DFT results

We ran RPBE on F solute at the Σ5(310)[001] STGB in fcc Ir (Γ = 1/0.94 atoms/nm²) (remark: the same calculation in r2SCAN missed its lab check) and found that its min E_seg vs. substitutional solute in bulk Ir (E_seg < 0: segregation favored) is -1.65 eV.
When phosphorus at the coincidence interface of iridium (111) with silicon-terminated 3C-SiC(111) (most open Ir site substituted (one solute per 0.77 nm²), 4:3 commensurate cells, misorientation 30°, SiC strains 1.9% and 1.9%) is calculated with r²SCAN (remark: not checked against measurements; an idealized interface, with no sites tried inside the SiC), the solute segregation energy, referenced to a substitutional site in bulk Ir (negative values favour segregation) is -1.48 eV.
We ran r²SCAN on Cl at the Ir/SiO2 coincidence phase boundary, (111) plane of Ir against the O-terminated (0001) plane of α-quartz SiO2 (solute coverage 1 atom per 0.83 nm², 13:4 coincidence cell, 13.9° rotation, SiO2 strained -0.4% and -0.4%) (remark: not checked against measurements; an idealized interface, with no sites tried inside the SiO2; the partner has distorted) and found that its min E_seg vs. substitutional solute in bulk Ir (E_seg < 0: segregation favored) is -4.38 eV.
We ran r²SCAN on Mn segregant at the Ti-terminated Ir(111)/TiN(111) coincidence interface (most open Ir site substituted (one solute per 1.02 nm²), 16:13 commensurate cells, misorientation 13.9°, TiN strains 0.8% and 0.8%) (remark: not checked against measurements; an idealized interface, with no sites tried inside the TiN) and found that its solute segregation energy, referenced to a substitutional site in bulk Ir (negative values favour segregation) is 0.73 eV.